Calculated properties

We ran RPBE + dilute-defect thermodynamics on LuSi (lutetium monosilicide) in Cmcm (Lu-rich by 0.2 at.%) (remark: the same calculation in r2SCAN missed its lab check on diffusion in compounds; a lower path may exist) and found that its Q_eff ∥ c (300 °C, Si antisite-vacancy pair, formation + migration) is 10.50 eV.
We ran PBEsol + dilute-defect thermodynamics on TiSi (titanium monosilicide) in Pnma (Ti-rich by 0.2 at.%) (remark: the same calculation in r2SCAN missed its lab check on diffusion in compounds; a lower path may exist) and found that its Q_eff ∥ c (300 °C, Si antisite-vacancy pair, formation + migration) is 13.35 eV and its Q_eff ∥ c (300 °C, Ti antisite-vacancy pair, formation + migration) is 2.93 eV.